Calculated properties

Formula & Space group & Theory & NN Ti–Zn separation [Å] & Ti–Ti nearest-neighbor distance [Å] & NN Ti–In separation [Å] \\
\hline
monoclinic Ti$_{3}$ZnIn & C2/m, monoclinic & r²SCAN & 2.71 & 2.76 & 2.83 \\